compound & space group & case & theory & remark & result \\
\hline
the reaction Ni(CH3N(CH2)CH2CH(CH3)O)* → Ni* + CH3N(CH2)CH2CH(CH3)O* on Ni-terminated δ-Ni2Si(100) (axes b < a < c) & - & - & harmonic transition-state theory on RPBE//rev-vdW-DF2 & the barrier may be too low, as DFT didn't follow the whole path; DFT didn't follow the whole path & log10(k$_{f}$/s⁻¹) at 200 °C 3.7; log10(k$_{f}$/s⁻¹) at 300 °C 5.3; log10(k$_{f}$/s⁻¹) at 400 °C 6.5; base-10 logarithm of the per-site reverse rate constant in s⁻¹ at 300 °C and unit coverages 3.9 \\
rearranged amorphous Si$_{3}$N$_{4}$ with NH$_{2}$ and NH groups & - & one impact of a neutral 25 eV Ar atom, incident along the normal, aimed at a point 0.1 Å from the highest Si atom, on a line that passes 0.60 Å from H 0.7 Å above the top and 0.66 Å from N at the top, slab at 0 K, at the moment of the greatest force on the projectile & r²SCAN molecular dynamics & the total energy wasn't well conserved; one trajectory, not a mean; a learned potential made the glass & kinetic energy E$_{kin}$ of the bombarding particle 12.80 eV \\
orthorhombic NiSi & #62 & N trapped at a vacancy of Si, 2 Si and 2 Ni neighbouring N, after migration of one Ni from its own sublattice to that of Si & r2SCAN meta-GGA & not checked against measurements & vacancy trapping energy of interstitial nitrogen neglecting zero-point energy (positive when trapping is favorable) 0.68 eV; binding energy E$_{b}$ between the vacancy and the N interstitial (zero-point vibrations included, positive if binding is favourable) 0.67 eV \\
bare W(110) & - & reaction Mo(NMe2)4 → C8H23MoN4* + H* (by C-H scission; Mo(NMe2)4 = tetrakis(dimethylamido)molybdenum) at a full inhibitor layer of butanethiol (bound by BuSH → C4H9* + S* + ½ H2; 2.7 per nm²), 1.48 nm² cell, gas at 10 Pa & transition-state theory on optB88-vdW//r²SCAN+rVV10 & not checked against measurements; assumes that the H is carried off; with estimated vibrations & common logarithm of the net per-site reaction rate in s⁻¹ at 150 °C, competition from other reactions ignored -5.0; common logarithm of the net per-site reaction rate in s⁻¹ at 250 °C, competition from other reactions ignored -5.2; common logarithm of the net per-site reaction rate in s⁻¹ at 350 °C, competition from other reactions ignored -5.4 \\
amorphous Al$_{2}$O$_{3}$ with 7.2 OH/nm² & - & reaction O-H* + AlMe2(OiPr) → O-AlMe(OiPr)* + CH4 (AlMe2(OiPr) = isopropoxodimethylaluminium) at a full inhibitor layer of bis(dimethylamino)dimethylsilane (bound by SiMe2(NMe2)2 + H* → SiC4H12N* + C2H7N; 1.8 per nm²), less one molecule per cell,, surface cell area 1.11 nm², p = 10 Pa & transition-state theory on optB88-vdW//r²SCAN+rVV10 & not checked against measurements; one patch of a glass that a learned potential made; the slab has a lower form; with estimated vibrations & common logarithm of the net per-site reaction rate in s⁻¹ at 150 °C, competition from other reactions ignored 4.4; common logarithm of the net per-site reaction rate in s⁻¹ at 250 °C, competition from other reactions ignored 4.3; common logarithm of the net per-site reaction rate in s⁻¹ at 350 °C, competition from other reactions ignored 4.3 \\
(N$_{2}$)_i in amorphous In–Ga–Zn–O (In:Ga:Zn = 2:1:1) & - & averaged over sites bordering voids, Fermi level at the bottom of the conduction band, N$_{2}$ gas as reference & r2SCAN meta-GGA & a learned potential made the glass; not checked against measurements; without dispersion & defect formation energy E^f[X^q] for q = 0 0.95 eV \\
SiF adlayer on the Si-terminated C54 TiSi$_{2}$(111) surface & - & slab area 1.36 × 10⁻¹⁴ cm² per cell & RPBE//rev-vdW-DF2 & not checked against measurements; the surface itself rearranges; lies above a mixture of thinner and denser layers in rev-vdW-DF2 & average formation energy ΔE$_{form}$ per adsorbed species at 2.9 adsorbates/nm², with gaseous HF, SiH$_{4}$ and H$_{2}$ as references -0.99 eV; average formation energy ΔE$_{form}$ per adsorbed species at 10.3 adsorbates/nm², with gaseous HF, SiH$_{4}$ and H$_{2}$ as references -0.84 eV \\
amorphous multicomponent oxide with In, Ga and Zn cations in a mole ratio of 1:2:1 & - & In atom (bonded to 5 O; to 6 O without the defect; 2.40 Å from the defect) at an O vacancy holding one H (charge -1; as H on metal; the missing O was bonded to 3 In and 1 Ga; nearest metals Ga at 2.3 Å, In at 2.3 Å, In at 2.4 Å, In at 2.5 Å and Zn at 3.1 Å) & r2SCAN meta-GGA & not checked against measurements; a learned potential made the glass; it may ionize in a larger cell; metals trap two of the electrons, and in HSE06 such forms are almost never as stable as charge +1; includes a lasting rearrangement of the glass; without the cell's charged background, about 0.2 eV higher per unit of positive charge; with the core hole its sign may differ & In 1s BE shift (initial state only) vs. mean In BE of the defect-free film 0.28 eV; ΔE$_{B}$(In 1s, initial state) with respect to the same site in the defect-free cell 0.03 eV \\
gas-phase dissociation FeCpH(CO)2 → FeCpH(CO) + CO & - & - & ωB97M-V//ωB97X-D3(BJ) & not checked against measurements & D_0 1.48 eV \\
polar Pca2₁ phase of ZrO$_{2}$ with 6.25 cat.% Ti & - & (111) film with ε$_{xx}$ = ε$_{yy}$ = +2% in the film plane, one quasirandom Zr$_{30}$Ti$_{2}$O$_{64}$ supercell, monodomain, index 1 for the long axis, index 3 for the polarization direction relative to fluorite & r2SCAN meta-GGA & not checked against measurements & C44 74 GPa; C55 36 GPa; C66 86 GPa \\
substrate-free Hf$_{0.5}$Zr$_{0.5}$O$_{2}$ film with a thickness of 6 cation layers, cut parallel to the (010) plane of the polar Pca21 crystal & - & polar c axis, alternating Hf/Zr planes, 1 × (O → NH) per 27 Å² surface cell on each side & r²SCAN+rVV10 & not checked against measurements; sensitive to the arrangement of H & ⟨d(NH–cation)⟩ for NH shared by 2 cations (lower-vacuum-level surface) 2.15 Å; mean Bader charge on NH coordinated to 2 cations on the lower-vacuum-level side -1.18 e; mean bond length of oxygen with 2 cation neighbours on the face of lower vacuum level E$_{vac}$ 2.03 Å; average QTAIM atomic charge of O coordinated to 2 cations at the surface with the lower vacuum level -1.28 e; mean bond length of oxygen with 3 cation neighbours on the face of lower vacuum level E$_{vac}$ 2.11 Å; average QTAIM atomic charge of O coordinated to 3 cations at the surface with the lower vacuum level -1.33 e \\
first intermediate in the aqueous cleavage of the Si-O bond of Si(CH(CH3)2)(OH)2-OSiH3 (a cluster model of a low-k film or a silane's monolayer) by HF & - & 3 further explicit waters, etchant at 1 mol/L, associative path; at this point: adduct & ωB97M-V/SMD//B3LYP-D4 & - & Si–O(leaving group) Wiberg bond index 0.47; q$_{IAO}$(central Si) 1.80 e; IAO charge on the leaving O -0.98 e; new-bond Si–F Wiberg index 0.45 \\
Cl atom transfer from adsorbed SiClF to the Si-terminated Mo$_{3}$Si(110) surface, leaving SiF* & - & - & RPBE//rev-vdW-DF2 & not checked against measurements & energy change of the surface reaction, each species adsorbed on its own 0.08 eV \\
diamond cubic Si & Fd-3m & interstitial Fe next to interstitial H, charge +1, spin 1, about Cs symmetry, nucleus: Si with 4 Si at 2.34 to 2.53 Å and 1 Fe at 2.35 Å, 2.35 Å from the atom with the most spin & HSE06 hybrid DFT & - & Voronoi atomic spin population ρ -0.041 electrons; site-projected net spin of s character (PAW sphere) -0.008 electrons; PAW-sphere p spin population of the atom -0.015 electrons; d contribution to the site's PAW-sphere spin magnetisation -0.002 electrons \\
amorphous multicomponent oxide with In, Ga and Zn cations in a mole ratio of 3:1:1 & - & O atom (of a hydroxyl; neighbours Zn at 1.97 Å (which has 4 O), In at 2.20 Å (6 O); H at 0.988 Å; 0.99 Å from the defect) at interstitial H (charge +1; as a hydroxyl; nearest metals Zn at 2.4 Å, In at 2.6 Å, Ga at 2.7 Å, In at 3.1 Å and In at 3.1 Å), 1 eV broadening, energies calibrated against the measured ZnO peak & LAK with a full core hole on r²SCAN geometries & not checked against measurements; a learned potential made the glass & absolute height of the 1st of 2 peaks in the oxygen K-edge absorption spectrum 0.74 Mb; maximum cross-section σ$_{max}$ of O K-edge absorption peak 2 of 2 1.23 Mb \\
Si$_{3}$Ge (P-4m2) with a substitutional Ga concentration of 7.5×10²⁰/cm³ (6.25% of Ge lattice sites) & - & chemically ordered alloy, periodic neutral impurities, r2SCAN lattice of the undoped host, spin-orbit coupling neglected & HSE06 on r²SCAN geometries & this method missed its lab check & free-hole optical mass m$_{opt}$ 0.343 m_0; Drude plasma frequency 1.74 eV \\
amorphous multicomponent oxide with In, Ga and Zn cations in a mole ratio of 2:1:2 & - & In atom (neighbours O at 2.08, 2.10, 2.23, 2.30, 2.33 and 2.52 Å; nearest metal Zn at 3.13 Å; 3.67 Å from the defect) at an O vacancy (charge +1; the missing O was bonded to 2 In and 2 Zn; nearest metals In at 2.3 Å, In at 2.3 Å, Zn at 2.7 Å, Zn at 3.1 Å and In at 3.7 Å) & HSE06 on r²SCAN geometries & not checked against measurements; a learned potential made the glass; it may ionize in a larger cell; this method's Ga and In couplings were 30 to 70% too small in two measured radicals; the isotropic part lacks core polarization; this form is never the stable one in HSE06 & ¹¹⁵In isotropic hyperfine coupling constant 196 MHz; principal hyperfine parameter A$_{ii}$ of ¹¹⁵In (smallest in magnitude) 194 MHz; intermediate-magnitude principal value of the ¹¹⁵In hyperfine tensor 195 MHz; A$_{max}$(¹¹⁵In) (hyperfine principal value of largest magnitude) 199 MHz \\
substitutional F on the O site in amorphous In-Zn-O (In:Zn = 1:2) & - & O site whose first shell was In at 2.11, 2.13, 2.26 and 2.32 Å, electron chemical potential at the CBM, atomic chemical potentials set by ½F$_{2}$ and ½O$_{2}$ & HSE06 hybrid DFT & a learned potential made the glass; not checked against measurements; one site in one model; the ion has left its site, so it's more like an interstitial near a neutral vacancy; includes a lasting rearrangement of the glass & defect formation energy E^f[X^q] for q = -1 0.31 eV \\
amorphous multicomponent oxide with In, Ga and Zn cations in a mole ratio of 4:2:3 & - & Zn atom (bonded to 4 O; 3.75 Å from the defect) at interstitial H (charge +1; as a hydroxyl; nearest metals In at 2.6 Å, In at 2.6 Å, In at 2.7 Å, Ga at 2.8 Å and In at 3.0 Å) & HSE06 on r²SCAN geometries & such values missed their lab check; a learned potential made the glass & zinc-67 quadrupolar coupling C_Q -33.1 MHz \\
gas-phase reaction Rh(iPr-amd)(chd) → Rh(chd) + iPr-amd & - & chd: 1,3-cyclohexadiene, iPr-amd: N,N'-diisopropylacetamidinato & ωB97M-V//PBE0-D3(BJ) & not checked against measurements; unsure, as CCSD(T) disagrees; a structure keeps a stray imaginary mode & BDE at 298 K 405.9 kJ mol⁻¹; ΔG$_{r}$ at 298 K and 1 bar 342 kJ mol⁻¹; ΔG$_{r}$ at 500 K and 1 bar 295 kJ mol⁻¹; ΔG$_{r}$ at 700 K and 1 bar 249 kJ mol⁻¹ \\
reaction Co(EtCp)* → Co(cyclo[C(CHCH3)CHCHCHCH])* + H* on Al/Co-terminated CoAl(110) & - & - & r²SCAN+rVV10//rev-vdW-DF2 & this method puts whole depositions too far uphill; the energy of spin polarization is rev-vdW-DF2's; the program warned about an electronic state; the slab's lower magnetic state isn't used & energy change of the surface reaction, each species adsorbed on its own -0.46 eV \\
perovskite SrTiO$_{3}$ with 4 Sr replaced by Ca in a supercell of 8 formula units & - & one quasi-random cell, (001) film at 0% biaxial strain, space group Pm & r²SCAN+rVV10 & not checked against measurements; for one orientation of the dopants & calculated E$_{gap}$ 2.45 eV \\
isolated neutral N–Sr atom pair & - & lowest potential curve found, separated-atom asymptote set to zero & scalar-relativistic CCSD(T) & not checked against measurements & E$_{int}$ at R = 0.45 Å 781.5 eV; E$_{int}$ at R = 0.5 Å 581.6 eV; E$_{int}$ at R = 0.6 Å 341.0 eV; E$_{int}$ at R = 0.7 Å 205.1 eV; E$_{int}$ at R = 0.8 Å 122.1 eV; E$_{int}$ at R = 0.9 Å 72.28 eV \\
full-Heusler SnNi$_{2}$Lu & - & r2SCAN-optimized geometry & r²SCAN + Boltzmann transport with a constant mean free path & this method missed its lab check & low-field ordinary Hall constant at 295 K (positive if hole-like) 1.64 ×10⁻¹⁰ m³/C \\
180° domain wall on the (010) plane of Pca2_1 Hf$_{0.944}$Si$_{0.056}$O$_{2}$ & - & tetragonal distortion pattern preserved across the wall, polar layers aligned, single random configuration of 216 sites & LDA on r²SCAN+rVV10 geometries & not checked against measurements; the walls aren't all flat; a lower form on the path isn't counted & domain-wall energy 167 mJ/m²; mean barrier for the wall to move one step, held flat (with oxygen staying in its cation tetrahedron) 87 mJ/m² \\
amorphous SiO2 with 4.1 OH per nm² & - & reaction O-[C3H9Si]* + Ta(NMe2)5 → O-Ta(NMe2)4* + [C3H9Si]NMe2 (Ta(NMe2)5 = pentakis(dimethylamido)tantalum) at a full inhibitor layer of (dimethylamino)trimethylsilane (bound by SiMe3(NMe2) + H* → SiC3H9* + C2H7N; 2.8 per nm²), 1.45 nm² cell, gas at 10 Pa & transition-state theory on r²SCAN+rVV10 & not checked against measurements; from a constrained structure, not a true saddle; one patch of a glass that a learned potential made; the final products' energy is unknown; the slab has a lower form; with estimated vibrations & common logarithm of the net per-site reaction rate in s⁻¹ at 150 °C, competition from other reactions ignored -38.5; common logarithm of the net per-site reaction rate in s⁻¹ at 250 °C, competition from other reactions ignored -31.7; common logarithm of the net per-site reaction rate in s⁻¹ at 350 °C, competition from other reactions ignored -27.1 \\
gallium zinc oxide (amorphous, 1 Ga per 2 Zn) & - & O atom (bonded to 2 Ga and 2 Zn; 3.36 Å from the defect) at an O vacancy holding two H (charge 0; as two H on metals; the missing O was bonded to 1 Ga and 3 Zn; nearest metals Zn at 1.6 Å, Ga at 1.9 Å, Zn at 1.9 Å, Zn at 3.0 Å and Zn at 3.2 Å) & r2SCAN meta-GGA & not checked against measurements; a learned potential made the glass; with the core hole its sign may differ & O 1s BE shift (initial state only) vs. mean O BE of the defect-free film -0.02 eV; ΔE$_{B}$(O 1s, initial state) with respect to the same site in the defect-free cell -0.03 eV \\
amorphous InGaZnO4 (cooled at 270 K/ps) & - & In atom (bonded to 6 O; 3.73 Å from the defect) at an O vacancy holding one H (charge +1; as H on metal; the missing O was bonded to 2 In and 2 Ga; nearest metals Ga at 1.9 Å, In at 2.2 Å, Ga at 2.6 Å, In at 2.8 Å and In at 3.5 Å) & r2SCAN meta-GGA & such values missed their lab check, which had only other elements; a learned potential made the glass; the sign means little, as η is near 1 & indium-115 quadrupolar coupling C_Q -245 MHz; electric field gradient asymmetry parameter 0.99 \\
Janus 2H MoSSe monolayer (no substrate) with substitutional Ta_Mo & - & - & rev-vdW-DF2 & not checked against measurements & neutral formation energy from bcc Ta and bcc Mo -0.20 eV \\
hydroxylated m-HfO$_{2}$($\bar{1}$11) slab with 2.3 singly coordinated and 2.3 bridge-bonded OH groups per nm² of surface & - & surface Hf atom (bonded to 6 O, and to C of the adsorbate; 1.5 Å below the adsorbate-free surface's top heavy atom) beside intact adsorbed 1,3-dimethylimidazol-2-ylidene, θ = 0.76 nm⁻² & PBEsol ΔSCF on r²SCAN+rVV10 geometries & its lab check passed, but had no case like this; less sure for a transition metal in a compound & Hf 4f7/2 binding energy shift relative to the substrate peak 0.10 eV \\
fcc Ir(111) / 7 atomic planes of N-terminated WC-type TaN(0001) / fcc Ir(111) junction & - & written from the bottom layer up, lattice-matched with 16:13:16 surface cells, strains up to 1.8%, close-packed rows misoriented by 14° at the lower interface and 14° at the upper, upper lead a twin of the lower & LAK + Landauer transport & the same calculation in r2SCAN missed its lab check on sharp joins of pure metals; an idealized interface & resistance-area product 13.3 fΩ m²; average electron reflection coefficient 96.1 %; Landauer–Büttiker conductance per unit area 0.07243 ×10¹⁵ S/m² \\
wurtzite AlN with Mg on 8.33% of the cation sites and Ti on 8.33% of the cation sites & - & (0001) film at +2% biaxial strain, one quasi-random Al40Mg4Ti4N48 cell & r²SCAN+rVV10 & - & crystal density 3.229 g cm⁻³; effective polar phonon frequency perpendicular to the c axis 620 1/cm; effective frequency of polar phonons polarised along c 537 1/cm \\